formula & symmetry & system & method & remark & net spin magnetization integrated over the cell [μB] & largest on-site spin moment [μB] \\
\hline
ordered MgBr$_{1.5}$I$_{0.5}$ & P3m1 & S substitutional on I ($\mathrm{S_{I}}$), 25% S doping & PBE0 & doubtful: a missing or small moment may come from starting with too little spin, or none & 0.000 & 0.000 \\